hexagonal GaNbZrC (P-6m2, No. 187)
functional: PBEsol
lowest optical phonon at the zone centre (negative if imaginary): 76.59 cm⁻¹
resistivity from phonons at 300 K (in the basal plane): 40.27 μΩ cm
resistivity from phonons at 300 K (along c): 59.93 μΩ cm
electron-phonon coupling constant λ: 0.378
electrons' mean free path at 300 K: 5.636 nm

Sn2SiC (P3m1), +2% uniaxial strain along [0001], other dimensions held
functional: PBEsol
lowest optical phonon at the zone centre (negative if imaginary): 57.15 cm⁻¹